DFT results

BEEF-vdW on rev-vdW-DF2 geometries predicts that an ordered monolayer of the alcohol C18H38O (R-OH → RO* + ½ H2, R = octadecyl) on clean Pt(111) (3.75 molecules per nm², 1 per cell) (remark: not checked against measurements) has a ΔE_rxn per molecule (vs uncoated surface + gas, negative if favourable) of -0.62 eV and a work function of the bare surface of 5.92 eV. DD-PBE0 on HSE06 geometries predicts that a substitutional Au impurity neighboring a vanadium interstitial in silicon (charge +2, spin 1, about C2v symmetry, nucleus: Si with 4 Si at 2.35 to 2.42 Å and 1 V at 2.77 Å, 2.77 Å from the atom with the most spin, mean of 4 alike) (remark: the isotropic part lacks core polarization) has an isotropic hyperfine interaction with the ²⁹Si nucleus of -1.11 MHz and a ²⁹Si dipolar hyperfine coupling T (A∥ = a_iso + 2T) of -4.18 MHz. PBEsol ΔSCF on r2SCAN+rVV10 geometries gives a Ti atom (in Cl3Ti; bonded to 3 Cl, and to 3 O of the surface) of the adsorbed product of the step TiCl4 → TiCl3* + Cl* on bare r-TiO2(110) (rutile phase) (coverage 0.87 per nm²) (remark: not checked against measurements; the product may have lower forms; less sure for a transition metal in a compound) a XPS chemical shift of Ti 2p3/2 vs. Ti bonded to 4 Cl in TiCl4(g) of -1.44 eV. ωB97M-V/SMD//B3LYP-D4 gives HF-assisted H2O2 oxidation of the Si–H bond in Si(SiH3)2(OH)-H in water (Si cluster model) (3 further explicit waters, etchant at 1 mol/L, its parts already together, multistep oxidation) (remark: this method missed its lab check) a Gibbs free energy of activation ΔG‡ at 25 °C for the greatest climb from the reactants or any previously reached minimum of 115.3 kJ mol⁻¹ and a base-10 logarithm of the per-bond Eyring rate in s⁻¹ at 25 °C and a pre-associated etchant concentration of 1 mol L⁻¹ of -7.4. DFT (r2SCAN) predicts that polar orthorhombic (Pca21) HfO2 with Y on 6.25% of the cation sites and Mo on 3.12% of the cation sites (stress-free, one quasi-random Hf29Y2MoO64 cell, single domain, axis 1 the long one and 3 along the polarization as counted from fluorite) (remark: not checked against measurements) has an e33 of -1.43 C/m2, an e31 of -2.28 C/m2, an e32 of -1.68 C/m2, an e15 of -0.33 C/m2 and an e24 of 0.66 C/m2. RPBE//rev-vdW-DF2 gives the reaction Al(iPr-amd)(CH3)* → Al(iPr-amd)* + CH3* on Co(0001) (iPr-amd: N,N'-diisopropylacetamidinate) an activation energy from the adsorbed reactant of 1.97 eV. BEEF-vdW on rescaled rev-vdW-DF2 geometries predicts that outward migration of nitrogen at the Si/Ti-terminated (0001) surface of Ti5Si3 (the most weakly bound atom of an adsorbed layer of 10.4 N atoms/nm² (5 per cell), with the others left on the surface, from its most stable site up to 2.15 Å deep to that on the surface) (remark: not checked against measurements; metastable, as a structure with one of the layer's atoms under the surface lies lower; the highest saddle may be that of a move along the surface) has an overall energy barrier without zero-point correction of 3.22 eV. PBEsol ΔSCF on r2SCAN+rVV10 geometries predicts that an O atom (in C4H13HfO4; bonded to H, C and Hf) of reacted Hf(OMe)4 (turned into C4H13HfO4 (with H from the slab, on O)) on amorphous SiO2 bearing 2.1 trimethylsiloxy (OSiMe3) groups and 2.1 OH per nm² (coverage 0.69 per nm²) (remark: its lab check passed, but had no case like this; one small patch, and a learned potential made the glass; the surface is metastable, as it has a lower form; other products may be lower) has an O 1s core-level binding energy (CLBE, from the surface's pre-adsorption vacuum level, aligned to one measured peak) of 538.41 eV and an O 1s relative binding energy (substrate line set to zero) of 0.86 eV.